Calculated properties

* BaMgAl3 [I-4m2], +2% uniaxial strain along [100], other dimensions held: PBEsol density of states N(E) averaged over approximately E<sub>F</sub> ± 0.2 eV 0.369 states/eV per atom, E(ε) − E(0) 2.539 meV per atom, uniaxial stress (tension positive) 1.634 GPa
* IrPd7 [Fm-3m]: LDA (remark: doubtful) density of states N(E) averaged over approximately E<sub>F</sub> ± 0.2 eV 1.759 states/eV per atom
* TaCu<sub>2</sub> [#191]: HSE06 density of states N(E) averaged over approximately E<sub>F</sub> ± 0.2 eV 0.215 states/eV per atom, avg. Fermi velocity v<sub>F</sub> 6.710 10⁵ m/s, arithmetic mean of the Voigt and Reuss shear moduli 85.92 GPa, Young's modulus E in the Hill approximation 221.8 GPa, C11 313.8 GPa, C12 102.1 GPa
* Ti<sub>3</sub>MoSi<sub>2</sub> [#164], cell parameters taken from Ti<sub>3</sub>MoAl<sub>2</sub>: r²SCAN density of states N(E) averaged over approximately E<sub>F</sub> ± 0.2 eV 0.732 states/eV per atom, Drude ħω_p (rms average over x, y and z) 3.333 eV, free-carrier plasma energy in the ab plane 2.909 eV, unscreened plasma frequency along c 4.051 eV, orientation-averaged ρλ product 14.23 10⁻¹⁶ Ω m², ρλ perpendicular to the c-axis 17.59 10⁻¹⁶ Ω m²